Calculated properties

PBEsol+DMFT run on CrFePd6 [P4/mmm] finished: maximum dynamically screened moment of a d shell in the paramagnetic state = 4.237 μB, maximum instantaneous local moment of a d shell = 4.342 μB
r2SCAN+SOC run on WTi2 [P-3m1], tantalum-for-titanium substitution, 1 in 36 finished: ΔE_sub = -0.13 eV
r²SCAN run on Ti3WO8 [Immm], (001) facet, 10.0 Å film finished: N(E) within ~0.2 eV of EF = 0.277 states/eV per atom, spin polarisation of the electronic states near the Fermi level = 69.35 %, highest spin magnetic moment among all atomic sites = 0.878 μB
r²SCAN run on Al3MoTi4 [P4/mmm], lead-for-aluminum substitution (site 2 of 3), 1 in 12 finished: unit-cell parameter a = 4.297 angstrom, unit-cell edge length c = 7.016 angstrom, average nearest-neighbor distance at the 12-coordinate dopant site = 2.891 angstrom, atomic volume change ΔΩ/Ω0 = 1.566 %
GGA-PBEsol run on NpSi2 [C2/c], neutral missing silicon atom, 24-atom cell, Si-rich finished: formation enthalpy = 1.05 eV
BEEF-vdW run on AgCuNi12Ir2 [Cmmm] finished: N(E) within ~0.4 eV of EF = 1.430 states/eV per atom, spin polarisation of the electronic states near the Fermi level = -45.24 %, highest spin magnetic moment among all atomic sites = 0.656 μB
MS1 run on VAgBaTe3 [P21/m], (100) facet, 7.8 Å film finished: EA = 4.19 eV
HSEsol run on La2InGe [Amm2], (010) surface, 4.6 Å film finished: WF = 3.02 eV
HSE run on B-V2O5 [C2/c], Ag substituting for V, 1 in 8 (remark: doubtful) finished: computed largest Eg near the Fermi energy = 1.141 eV; vs lab value: undoped V2O5 (Pmmn): band gap = 2.17 eV
GGA-PBEsol run on NdOBr [P4/nmm], (100) facet, 4.0 Å film finished: avg. NN distance rNN = 2.511 angstrom, slab thickness between the outermost nuclei = 3.056 angstrom, min. internuclear distance = 2.231 angstrom
GGA-PBEsol run on Cu2ZnSiSe4 [Pmn21], As substituting for Zn, 1 in 4 finished: total magnetization of the cell = 1 μB, highest spin magnetic moment among all atomic sites = 0.314 μB
rev-vdW-DF2 run on Bi5SbTe8S [Cm] finished: atomic volume = 33.7 Å^3/atom
GGA-PBEsol run on IrCa2B [R3m], gallium-for-boron substitution, 1 in 13 finished: N(E) within ~0.4 eV of EF = 0.573 states/eV per atom
r2SCAN+D3(BJ) run on AuPd2La [Pmma], strontium-for-lanthanum substitution, 1 in 8 finished: N(E) within ~0.4 eV of EF = 0.352 states/eV per atom
GGA-PBEsol run on ilmenite-type MgGeO3 [R-3], (10-11) facet, 8.2 Å film finished: surface formation energy = 1.70 J m-2
LDA run on Zn5PdPt4 [P4/mmm], (110) facet, 4.0 Å film (remark: doubtful: it includes the strain energy of another functional's geometry) finished: surface formation energy = 2.13 J m-2
r²SCAN run on CoIrTiSi [F-43m], (110) facet, 4.2 Å film (remark: not the ground state) finished: computed band-gap energy = 0.00 eV
GGA-PBEsol run on TbGa6 [P4/nbm] finished: unit-cell parameter a = 5.847 angstrom, unit-cell edge length c = 7.549 angstrom; vs lab value: a = 5.924, c = 7.546 Å (Ga6Pu type)
GGA-PBEsol run on ZnCuAs [P63mc], (11-20) facet, 4.1 Å film finished: EA = 5.62 eV
HSE run on ordered MgS0.2Se0.8 [Immm] finished: computed largest Eg near the Fermi energy = 2.691 eV, computed HOMO-LUMO gap = 2.691 eV
r²SCAN run on NiAs-type IrSb, platinum-for-iridium substitution, 1 in 24 finished: N(E) within ~0.4 eV of EF = 0.452 states/eV per atom
r²SCAN run on Hf3P [I-4], (110) facet, 15.0 Å film finished: N(E) within ~0.2 eV of EF = 0.704 states/eV per atom
HSEsol run on MoZrTi2Se8 [C2/m], isolated sheet, 1 layer finished: computed band-gap energy = 0.00 eV
r²SCAN run on cubic Zr2C [Fd-3m] finished: atomic volume = 17.5 Å^3/atom